First-principles data

Task: estimate the PBEsol+DMFT result for the (100) surface plane of Z-phase CrTaN (7.5 Å thick layer).
Answer: calculated bandgap energy 0.00 eV